Calculated properties

| crystal | space group | case | theory | remark | result |
|---|---|---|---|---|---|
| Ca3ZnMnO6 | R-3c, #167 | In on the Zn site (In_{Zn}), 1 out of 4 | TASK | not the ground state | net spin moment of the cell 13 μB; largest spin moment on one atom 3.285 μB |
| ScInAl | P-6m2 | neutral In-on-Sc antisite, 36-atom cell, from the pure elements | PET-OMat-S (machine-learned potential) | - | defect formation energy 1.76 eV |
| ZrRhPdNi | Pmmm, #47 | Zn on the Rh site (Zn_{Rh}), 1 out of 8 | DFT-r2SCAN | - | density of states within about 0.4 eV of the Fermi level 0.585 states/eV per atom; spin polarisation near the Fermi level -11.67 %; largest spin moment on one atom 0.116 μB |
| ordered Ba0.5Sr0.5Te | R3m, #160 | (11-20) slab, 7.0 Å thick layer | DFT-r2SCAN | - | electron affinity 2.06 eV |
| Ga2Al4As5Sb | Cm, #8 | Ge on the As site (Ge_{As}) (site 2 of 5), 1 out of 15 | DFT-HSE06 | doubtful: it includes the strain energy of another functional's geometry | substitution energy 2.04 eV |
| cotunnite hafnium oxide | Pnma, #62 | Cd on the Hf site (Cd_{Hf}), 1 out of 8 | DFT-PBEsol | - | substitution energy 10.44 eV |
| ZrVCuAgGa4 | Pmm2, #25 | - | DFT-r2SCAN | doubtful: the cells may be in different spin or electronic states, so their differences needn't come from the stated change | volume 15.9 Å³/atom |
| Ca2Mg2CuSe5 | Imm2, #44 | - | DFT-PBEsol | doubtful: the cell and its end members may not have kept one structure | energy of mixing from Mg4CuSe5 and Ca4CuSe5 in the Immm structure 23.89 meV/atom |
| MnCoGe | P6_3/mmc, #194 | vanadium on the Ge site, 1 out of 12 | DFT-r2SCAN | doubtful: it includes the strain energy of another functional's geometry | substitution energy 1.14 eV |
| CaHf2Ni9 | R-3m, #166 | neutral vacant Hf site (Va_{Hf}), 36-atom cell, chemical potentials of the pure elements | BEEF-vdW | doubtful: it includes the strain energy of another functional's geometry | defect formation energy 2.64 eV |
| Nb2Cr | I4/mmm, #139 | neutral H interstitial (H_{i}), 27-atom supercell | DFT-PBEsol | - | density of states within about 0.4 eV of the Fermi level 0.990 states/eV per atom |
| Ta3W4Mo | P4/mmm, #123 | - | PET-OMAD-S (machine-learned potential) | without LO-TO splitting | top optical phonon 237 cm-1 |